Calculated properties

Compound & Space group & Case & Theory & Result & lab value \\
\hline
RbLaO2 & R-3m & - & r2SCAN meta-GGA & mass per unit volume 5.38 g/cm³; decomposition energy ΔE$_{d}$ (compound minus competing phases) -102 meV/atom; atomisation energy per atom 5.42 eV atom⁻¹ & - \\
NbRhSn & P6$_{3}$/mmc & spin-unpolarized & r2SCAN meta-GGA & mass per unit volume 10.10 g/cm³; atomisation energy per atom 5.44 eV atom⁻¹; density of states at the Fermi level 0.635 per eV per atom & NbRhSn (AgAsMg type, F-43m): density 9.06 g/cm³ (powder, X-ray density) \\
La2InBr & R-3m & - & r2SCAN+rVV10 & mass per unit volume 6.07 g/cm³; atomisation energy per atom 4.19 eV atom⁻¹; density of states at the Fermi level 0.58 per eV per atom & - \\
Y$_{3}$Te$_{2}$Se$_{2}$ & R$\bar{3}$m & - & optB86b-vdW & mass per unit volume 5.39 g/cm³; decomposition energy ΔE$_{d}$ (compound minus competing phases) 118 meV/atom; density of states at the Fermi level 0.28 per eV per atom & - \\
Hf2PdBi2 & I4/mmm & - & r2SCAN meta-GGA & mass per unit volume 11.77 g/cm³; decomposition energy ΔE$_{d}$ (compound minus competing phases) 87 meV/atom; atomisation energy per atom 4.59 eV atom⁻¹; density of states at the Fermi level 0.65 per eV per atom & - \\
Y$_{2}$WO$_{6}$ & Ccce & - & r2SCAN meta-GGA & mass per unit volume 6.55 g/cm³; decomposition energy ΔE$_{d}$ (compound minus competing phases) 48 meV/atom; atomisation energy per atom 6.97 eV atom⁻¹ & Y2WO6 (P21/m): density 6630 kg/m³ \\
ThSiSe & I4/mmm & - & r2SCAN meta-GGA & mass per unit volume 7.92 g/cm³; decomposition energy ΔE$_{d}$ (compound minus competing phases) -19 meV/atom; atomisation energy per atom 5.73 eV atom⁻¹; density of states at the Fermi level 0.13 per eV per atom & ThSiSe (tetragonal, P4/nmm): density 7.96 g/cm³ (directly measured density) \\
CsLuO2 & P21/m & - & r2SCAN+rVV10 & mass per unit volume 7.49 g/cm³; decomposition energy ΔE$_{d}$ (compound minus competing phases) 30 meV/atom; atomisation energy per atom 5.69 eV atom⁻¹ & CsLuO2 (phase not stated): density 7.8 g/cm³ \\
CuZn$_{3}$Te$_{4}$ & Pmn2$_{1}$ & - & DFT (PBE) & mass per unit volume 5.62 g/cm³; decomposition energy ΔE$_{d}$ (compound minus competing phases) 43 meV/atom; atomisation energy per atom 2.39 eV atom⁻¹; density of states at the Fermi level 0.42 per eV per atom & - \\
ZnAl$_{2}$O$_{4}$ spinel & Fd$\bar{3}$m & - & r2SCAN meta-GGA & mass per unit volume 4.62 g/cm³; atomisation energy per atom 5.76 eV atom⁻¹ & density 4.62 g/cm³ (gahnite) \\
NiPS & P2$_{1}$3 & - & DFT (PBE) & mass per unit volume 4.73 g/cm³; decomposition energy ΔE$_{d}$ (compound minus competing phases) 17 meV/atom; atomisation energy per atom 4.14 eV atom⁻¹; density of states at the Fermi level 0.58 per eV per atom & - \\
ordered Na$_{0.5}$Li$_{0.5}$Cl & R$\bar{3}$m & - & r2SCAN meta-GGA & mass per unit volume 2.16 g/cm³; decomposition energy ΔE$_{d}$ (compound minus competing phases) 14 meV/atom; atomisation energy per atom 3.38 eV atom⁻¹ & - \\
Ba$_{5}$Cl$_{2}$F$_{8}$ & R3m & - & r2SCAN meta-GGA & mass per unit volume 4.81 g/cm³; decomposition energy ΔE$_{d}$ (compound minus competing phases) 72 meV/atom; atomisation energy per atom 5.20 eV atom⁻¹ & - \\
Tl$_{2}$Ba$_{2}$Pb$_{3}$F$_{12}$ & C2/m & - & r2SCAN meta-GGA & mass per unit volume 6.63 g/cm³; atomisation energy per atom 4.34 eV atom⁻¹ & - \\
KTlZn$_{2}$F$_{6}$ & Fm$\bar{3}$m & - & r2SCAN meta-GGA & mass per unit volume 5.94 g/cm³; decomposition energy ΔE$_{d}$ (compound minus competing phases) 1 meV/atom; atomisation energy per atom 3.71 eV atom⁻¹ & - \\
TlSbO2 & C2/m & - & r2SCAN+rVV10 & mass per unit volume 7.42 g/cm³; atomisation energy per atom 3.92 eV atom⁻¹ & - \\
PdAsSe & Pca2$_{1}$ & - & r2SCAN meta-GGA & mass per unit volume 7.46 g/cm³; decomposition energy ΔE$_{d}$ (compound minus competing phases) -44 meV/atom; atomisation energy per atom 3.55 eV atom⁻¹; density of states at the Fermi level 0.55 per eV per atom & PdAsSe (kalungaite, Pa-3): density 7.59 g/cm³ (calculated from X-ray cell, natural mineral) \\
AgCu$_{2}$PS$_{4}$ & Pmn2$_{1}$ & - & r2SCAN meta-GGA & mass per unit volume 4.43 g/cm³; decomposition energy ΔE$_{d}$ (compound minus competing phases) -2 meV/atom; atomisation energy per atom 3.57 eV atom⁻¹ & - \\
BaScSnS & Cmcm & - & r2SCAN meta-GGA & mass per unit volume 4.96 g/cm³; decomposition energy ΔE$_{d}$ (compound minus competing phases) 112 meV/atom; atomisation energy per atom 4.54 eV atom⁻¹; density of states at the Fermi level 0.42 per eV per atom & - \\
Th$_{3}$In$_{5}$Po$_{2}$ & I4/mmm & - & r2SCAN meta-GGA & mass per unit volume 9.57 g/cm³; atomisation energy per atom 4.07 eV atom⁻¹; density of states at the Fermi level 0.371 per eV per atom & - \\
orthorhombic LaTaO$_{4}$ & - & - & r2SCAN meta-GGA & mass per unit volume 7.76 g/cm³; decomposition energy ΔE$_{d}$ (compound minus competing phases) 6 meV/atom & - \\
SrZrSb & I4/mmm & - & DFT (PBE) & mass per unit volume 5.59 g/cm³; decomposition energy ΔE$_{d}$ (compound minus competing phases) 104 meV/atom; atomisation energy per atom 4.20 eV atom⁻¹; density of states at the Fermi level 0.95 per eV per atom & - \\
K$_{3}$BrCl$_{2}$ & I4/mmm & - & r2SCAN+rVV10 & mass per unit volume 2.33 g/cm³; decomposition energy ΔE$_{d}$ (compound minus competing phases) 7 meV/atom; atomisation energy per atom 3.32 eV atom⁻¹ & - \\
GdRuC & P$\bar{6}$m2 & - & r2SCAN meta-GGA & mass per unit volume 9.46 g/cm³; decomposition energy ΔE$_{d}$ (compound minus competing phases) 284 meV/atom; atomisation energy per atom 6.05 eV atom⁻¹; density of states at the Fermi level 0.72 per eV per atom & - \\